With PBEsol on r²SCAN+rVV10 geometries, we obtain for Ca-alloyed SrTiO3 perovskite with 4 Ca on the Sr sublattice per 8 formula units (one quasi-random cell, (111) film at 0% biaxial strain, space group P1, pseudocubic axes a ≤ b ≤ c) (remark: this method missed its lab check) an optical permittivity along a of 6.12, an optical permittivity along b of 6.09 and an optical permittivity along c of 5.61. Calculations on the clean TiN(100) surface with an adsorbed Al_6 cluster (unreacted with the surface) with RPBE (remark: the same calculation in r2SCAN+rVV10 missed its lab check) yield an energy of the heaped or upright form less the flat-lying form of 0.41 eV.